With ωB97M-V/SMD//B3LYP-D4, we obtain for the breaking of the Si-O bond in a cluster model of SiO$_{2}$, Si(OSiH$_{3}$)(OH)F-OSiH$_{3}$, on reaction with H$_{2}$F$_{3}$⁻ in the aqueous phase (3 additional explicit H₂O, etchant at 1 mol L⁻¹, associative reaction path) (remark: this method missed its lab check) a Gibbs energy change ΔG for forming the prereaction complex from the separated reactants at 25 °C of 19.0 kJ/mol, an activation free energy from the separated reactants to the first transition state (Si–F bond formation) at 25 °C of 29.5 kJ/mol, a Gibbs energy change from the separated reactants to the first intermediate (adduct) at 25 °C of 14.9 kJ/mol, a second-intermediate free energy referenced to the free reactants (adduct, 25 °C) of 30.9 kJ/mol, a ΔG(TS3, Si–O cleavage) vs. separated reactants at 25 °C of 34.9 kJ/mol and a relative Gibbs energy of the post-reaction complex (25 °C, separated reactants as zero) of -3.7 kJ/mol.